{"formula": "SnAgZr", "sg": "P63mc", "xc": "r²SCAN", "ρ0λ along c [10⁻¹⁶ Ω m²]": 13.04}
{"formula": "NiRhP", "sg": "P4/nmm", "xc": "PBEsol", "ρ0λ along c [10⁻¹⁶ Ω m²]": 36.71}